Simulation summary

compound & symmetry & method & remark & result \\
\hline
BGeLuNi4 & F-43m & DFT-r2SCAN & - & computed band gap E_g 0.00 eV \\
AgMnP2S6 & C2 & r2SCAN+rVV10 & - & ΔH_f -0.45 eV atom⁻¹ \\
Mo2NiO6 & P4_2/mnm & r2SCAN+U & - & density 5.83 g/cm^3 \\
Co3CuNiPt & C2 & DFT-r2SCAN & - & energy relative to competing phases 102 meV per atom; density of states at the Fermi level 0.82 per eV per atom \\
Dy2CrSbO7 & Imma & r2SCAN+U & 4f levels left out & computed band gap E_g 2.18 eV \\
Sr2LaRuO6 & P21 & DFT-r2SCAN & - & maximum altermagnetic spin splitting 0.13 eV; mean altermagnetic band splitting 0.022 eV; energy of the lowest non-altermagnetic order relative to the lowest altermagnetic order 0.1 meV per magnetic atom \\
Na2Ac2V3O10 & I4/mmm & r2SCAN+U & - & energy relative to competing phases 64 meV per atom \\
ilmenite-type Cl3MgNa & - & DFT-r2SCAN & - & density 2.24 g/cm^3; energy relative to competing phases 6 meV per atom; atomization energy per atom 3.47 eV atom⁻¹ \\
HeFe2F6 & Fm-3m & r2SCAN+U & - & ΔH_f -2.33 eV atom⁻¹ \\
Br4CoLi2 & Cmmm & a test of r2SCAN+U's magnetic order (no splitting calculated) & - & average altermagnetic splitting ⟨ΔE⟩ from HSE06 0.000 eV \\
AgBa2FeS4 & P2_1/m & r2SCAN+rVV10 & - & computed direct band gap 1.18 eV \\
OsSi3Th2 & Imm2 & DFT-r2SCAN & - & magnetic moment 0.00 μB/atom \\